r²SCAN run on Lu3Ga5O12 in Ia-3d finished: mean linear expansion coefficient α at 100 K = 3.2 10⁻⁶/K, mean linear expansion coefficient α at 200 K = 5.9 10⁻⁶/K, mean linear expansion coefficient α at 300 K = 7.3 10⁻⁶/K, mean linear expansion coefficient α at 400 K = 8.1 10⁻⁶/K, mean linear expansion coefficient α at 500 K = 8.5 10⁻⁶/K, mean linear expansion coefficient α at 700 K = 8.9 10⁻⁶/K
r²SCAN run on CaLa2HfO6 in P21/c finished: square root of the per-axis mean-square displacement (MSD) of Ca at 0 K = 0.043 Å, square root of the per-axis mean-square displacement (MSD) of La at 0 K = 0.035 Å, square root of the per-axis mean-square displacement (MSD) of Hf at 0 K = 0.028 Å, square root of the per-axis mean-square displacement (MSD) of O at 0 K = 0.060 Å